DFT results

MACE-MPA-0+D3(BJ) (machine-learned potential) predicts that PbMnBr2I2 (C2/m) (remark: without LO-TO splitting) has a top optical phonon of 158 cm⁻¹.